Computed values

r2SCAN with a full core hole run on amorphous InGaZnO4, O atom (neighbours Zn at 1.94 Å (which has 5 O), Ga at 1.95 Å (5 O), Ga at 2.02 Å (5 O), Zn at 2.08 Å (5 O)), defect-free, quenched sample 6, 1 eV broadening, energy scale calibrated to ZnO's measured peak (remark: such values missed their lab check; a learned potential made the glass) finished: E_onset (O K-edge, σ = 0.25 Mb) = 532.67 eV, absorption-weighted mean photon energy ⟨E⟩ at the O K edge from 528 to 548 eV = 539.11 eV, location of the 1st of 3 maxima in the O K-edge absorption cross-section = 534.9 eV, absorption peak position E_peak at the O K edge (peak 2 of 3) = 540.0 eV, oxygen K-edge NEXAFS peak position (3rd peak out of 3) = 541.4 eV